Crystal; Symmetry; Theory; Density of states within about 0.4 eV of the Fermi level [states/eV per atom]; Spin polarisation near the Fermi level [%]; Largest spin moment on one atom [μB]
S4 Sn1 V1; Imma; HSE06; 0.116; 65.51; 1.110